Ca3GeSe2S2 (space group Cm); DFT (r2SCAN); m*e along the lightest axis: 0.12 m_0; maximum directional electron effective mass: 0.54 m_0; electron DOS mass: 0.29 m_0; CB to CB+1 separation ΔE at the CBM k-point: 0.44 eV; minimum energy separation to the next conduction band for states near the CBM: 0.40 eV; energy of the lowest opposite-spin conduction state above the conduction band minimum: 0.00 eV
SrAg4Cd (space group P-6m2, hexagonal); DFT (r2SCAN); formation energy from the elements: -0.20 eV atom⁻¹
KAsH2 (space group C2, monoclinic), start: r²SCAN; GW (G0W0 from r2SCAN); calculated bandgap energy: 4.19 eV
RbBiS2 (space group C2/c, monoclinic); r2SCAN+rVV10; average volume per atom: 32.2 Å³/atom
wolframite-type MgWO4 (space group P2/c); a calculation of effective masses (r2SCAN on HSE06's structure, without spin-orbit coupling); r2SCAN-calculated average mh*: 3.46 m_0; electron DOS mass: 2.97 m_0; m*e along the lightest axis: 1.96 m_0; maximum directional electron effective mass: 6.42 m_0; CB to CB+1 separation ΔE at the CBM k-point: 0.58 eV; hole density-of-states effective mass: 7.68 m_0
Li3VO4 (space group Pmn21, orthorhombic); DFT (r2SCAN); electronic contribution to the dielectric constant: 3.06; frequency of the lowest-lying optical mode: 145 cm-1; highest zone-centre vibrational frequency including the LO shift: 941 cm-1; dielectric factor 1/ε∞ − 1/ε0 in the Fröhlich coupling: 0.173
Ag2BaSnTe4 (space group I222, orthorhombic); r2SCAN+rVV10; ρ: 6.08 g cm⁻³; cohesive energy of the solid: 3.39 eV atom⁻¹; electronic DOS g(EF): 0.032 per eV per atom
YAu2 (space group I4/mmm, tetragonal); linear response in r2SCAN; r2SCAN electron-phonon coupling strength: 0.22